Crystal	System	Method	Remark	Calculated bandgap energy (counting any defect levels) [eV]
NaCl-type GaN with 16.7% Be and 16.7% Hf substitution on the cation sublattice	unstressed, disorder represented by a single Ga32Be8Hf8N48 quasirandom cell	HSE06 on r²SCAN+rVV10 geometries	this method missed its lab check	3.23